Calculated properties

aqueous [WO2(C3H3O4)2(OH)]⁻ (distorted octahedral, singlet, ligand bound by 3 carboxyl O, protonated at carboxyl O ×2; ligand, in any protonation state: malonate) was studied in B3LYP-D4/C-PCM with no outer waters, where its shortest bond length from W to the ligand's carboxyl O equals 2.031 Å, its longest bond length from W to the ligand's carboxyl O equals 2.327 Å, its bond length from W to oxo equals 1.739 Å and its bond length from W to hydroxide equals 1.904 Å.